First-principles data

crystal & space group & case & functional & result \\
\hline
Rb2ZnCr2Se4 & P42/nnm & - & r2SCAN+rVV10 & bulk modulus 25 GPa \\
Mn$_3$Al & Pm$\bar{3}$m & - & r2SCAN & density 5.68 g/cm³; energy above competing phases 41 meV/atom; cohesive energy 3.46 eV/atom; states at Fermi level 0.70 per eV per atom \\
TeS$_2$ & P2$_1$2$_1$2$_1$ & (012) surface plane & r2SCAN+D4 & surface energy 0.1 J/m2 \\
LaVMn$_2$ & P3 & - & r2SCAN & volume 21 Å³/atom \\
PbGeAs$_2$ & I$\bar{4}$2d & - & r2SCAN+rVV10 & density 6.90 g/cm³; energy above competing phases 140 meV/atom; cohesive energy 3.26 eV/atom; states at Fermi level 0.02 per eV per atom \\
CoGeNS$_2$ & Pca2$_1$ & - & r2SCAN+rVV10 & theoretical band gap 0.4 eV \\
K$_4$FeTe$_3$ & Pnma & - & r2SCAN & formation energy -1.0 eV/atom \\
(NH$_4$)$_5$KTa$_6$Cl$_{20}$ & Cm & - & r2SCAN & theoretical least direct gap 1.60 eV \\
Rb$_4$NaGeO$_3$(NH)(NH$_2$) & P$\bar{1}$ & - & r2SCAN & volume 17 Å³/atom \\
NbVO5 & Pnma & gap: HSE06, wavelength: 589, thickness: 500 & an independent-particle absorption spectrum (r2SCAN, shifted to HSE06's gap) & theoretical height of the onset of absorption above the band gap 0.40 eV; refractive index at 589 nm 2.23; birefringence at 589 nm 0.025 \\
BaSr$_3$Pt$_5$ & Pbcm & - & PET-MAD, harmonic, on a structure that the potential relaxed and DFT didn't & lowest optical phonon at Γ (negative if imaginary) by a learned potential 12 cm⁻¹; highest phonon at Γ without the LO shift by a learned potential 183 cm⁻¹; lowest phonon among the waves that double the cell (negative if imaginary) by a learned potential 6 cm⁻¹; most imaginary phonon (negative, or 0 if there is none) by a learned potential 0 cm⁻¹; top of the phonon spectrum by a learned potential 183 cm⁻¹; mean phonon frequency by a learned potential 94 cm⁻¹ \\
GaTi2SiN5 & C2/c & - & r2SCAN & magnetic moment 0.0 μB/atom \\